Simulation summary

formula & system & method & remark & result \\
\hline
isolated neutral Sb–Pt atom pair & lowest-energy electronic solution found, head-on encounter, energy as E$_{CM}$ & scalar-relativistic Hartree-Fock & not checked against measurements & internuclear separation at closest approach for E = 300 eV 1.020 Å; internuclear separation at closest approach for E = 1000 eV 0.763 Å; internuclear separation at closest approach for E = 3000 eV 0.561 Å \\
isolated neutral Ne–As atom pair & lowest-energy electronic solution found, head-on encounter, energy as E$_{CM}$ & scalar-relativistic PBE0 & not checked against measurements & internuclear separation at closest approach for E = 1000 eV 0.4349 Å; internuclear separation at closest approach for E = 3000 eV 0.2853 Å \\
an isolated pair of neutral Y and W atoms & lowest electronic state found, head-on collision, by centre-of-mass energy & scalar-relativistic r2SCAN & not checked against measurements; lacks spin-orbit coupling, which matters here & internuclear separation at closest approach for E = 1 eV 1.856 Å; internuclear separation at closest approach for E = 3 eV 1.770 Å; internuclear separation at closest approach for E = 10 eV 1.615 Å; internuclear separation at closest approach for E = 30 eV 1.418 Å; internuclear separation at closest approach for E = 100 eV 1.169 Å \\
an isolated pair of neutral Sr and I atoms & lowest electronic state found, head-on collision, by centre-of-mass energy & scalar-relativistic CCSD(T) & not checked against measurements & internuclear separation at closest approach for E = 1000 eV 0.703 Å; internuclear separation at closest approach for E = 3000 eV 0.4946 Å \\
isolated neutral Kr–Lu atom pair & lowest-energy electronic solution found, head-on encounter, energy as E$_{CM}$ & scalar-relativistic Hartree-Fock & not checked against measurements & internuclear separation at closest approach for E = 1000 eV 0.679 Å; internuclear separation at closest approach for E = 3000 eV 0.501 Å \\
isolated neutral Be–Ar atom pair & lowest-energy electronic solution found, head-on encounter, energy as E$_{CM}$ & scalar-relativistic MP2 & not checked against measurements & internuclear separation at closest approach for E = 1 eV 2.138 Å; internuclear separation at closest approach for E = 3 eV 1.623 Å; internuclear separation at closest approach for E = 10 eV 1.261 Å; internuclear separation at closest approach for E = 30 eV 0.995 Å; internuclear separation at closest approach for E = 100 eV 0.696 Å; internuclear separation at closest approach for E = 300 eV 0.4519 Å \\
neutral K atom interacting with a second neutral K atom in vacuum & lowest-energy electronic solution found, head-on encounter, energy as E$_{CM}$ & scalar-relativistic ωB97M-V & not checked against measurements & internuclear separation at closest approach for E = 1000 eV 0.4689 Å; internuclear separation at closest approach for E = 3000 eV 0.3038 Å \\
isolated neutral Se–Kr atom pair & lowest-energy electronic solution found, head-on encounter, energy as E$_{CM}$ & scalar-relativistic ωB97M-V & not checked against measurements & internuclear separation at closest approach for E = 1 eV 2.431 Å; internuclear separation at closest approach for E = 3 eV 1.984 Å; internuclear separation at closest approach for E = 10 eV 1.682 Å; internuclear separation at closest approach for E = 30 eV 1.415 Å; internuclear separation at closest approach for E = 100 eV 1.115 Å; internuclear separation at closest approach for E = 300 eV 0.847 Å \\
isolated neutral Cr–Ni atom pair & lowest-energy electronic solution found, head-on encounter, energy as E$_{CM}$ & scalar-relativistic MP2 & not checked against measurements & internuclear separation at closest approach for E = 100 eV 0.912 Å; internuclear separation at closest approach for E = 300 eV 0.707 Å; internuclear separation at closest approach for E = 1000 eV 0.516 Å; internuclear separation at closest approach for E = 3000 eV 0.3597 Å \\
an isolated pair of neutral Os and Bi atoms & lowest electronic state found, head-on collision, by centre-of-mass energy & scalar-relativistic CCSD(T) & not checked against measurements; lacks spin-orbit coupling, which matters here & internuclear separation at closest approach for E = 1 eV 2.033 Å; internuclear separation at closest approach for E = 3 eV 1.951 Å; internuclear separation at closest approach for E = 100 eV 1.311 Å \\
an isolated pair of neutral C and Y atoms & lowest electronic state found, head-on collision, by centre-of-mass energy & scalar-relativistic MP2 & not checked against measurements & internuclear separation at closest approach for E = 1 eV 1.426 Å; internuclear separation at closest approach for E = 3 eV 1.361 Å; internuclear separation at closest approach for E = 10 eV 1.221 Å; internuclear separation at closest approach for E = 30 eV 1.044 Å; internuclear separation at closest approach for E = 100 eV 0.818 Å; internuclear separation at closest approach for E = 300 eV 0.603 Å \\
isolated neutral B–Se atom pair & lowest-energy electronic solution found, head-on encounter, energy as E$_{CM}$ & scalar-relativistic PBE0 & not checked against measurements & internuclear separation at closest approach for E = 1 eV 1.323 Å; internuclear separation at closest approach for E = 3 eV 1.279 Å; internuclear separation at closest approach for E = 10 eV 1.172 Å; internuclear separation at closest approach for E = 30 eV 1.005 Å; internuclear separation at closest approach for E = 100 eV 0.756 Å; internuclear separation at closest approach for E = 300 eV 0.540 Å \\
isolated neutral Na–Rh atom pair & lowest-energy electronic solution found, head-on encounter, energy as E$_{CM}$ & scalar-relativistic r2SCAN & not checked against measurements & internuclear separation at closest approach for E = 1 eV 1.893 Å; internuclear separation at closest approach for E = 3 eV 1.717 Å; internuclear separation at closest approach for E = 10 eV 1.455 Å; internuclear separation at closest approach for E = 30 eV 1.215 Å; internuclear separation at closest approach for E = 100 eV 0.954 Å; internuclear separation at closest approach for E = 300 eV 0.713 Å \\
an isolated pair of neutral As and Cs atoms & lowest electronic state found, head-on collision, by centre-of-mass energy & scalar-relativistic Hartree-Fock & not checked against measurements & internuclear separation at closest approach for E = 1000 eV 0.677 Å; internuclear separation at closest approach for E = 3000 eV 0.4756 Å \\
isolated neutral F–V atom pair & lowest-energy electronic solution found, head-on encounter, energy as E$_{CM}$ & scalar-relativistic PBE0 & not checked against measurements & internuclear separation at closest approach for E = 1000 eV 0.383 Å; internuclear separation at closest approach for E = 3000 eV 0.2366 Å \\
isolated neutral Li–Sr atom pair & lowest-energy electronic solution found, head-on encounter, energy as E$_{CM}$ & scalar-relativistic LDA & not checked against measurements & internuclear separation at closest approach for E = 1000 eV 0.3019 Å; internuclear separation at closest approach for E = 3000 eV 0.1743 Å \\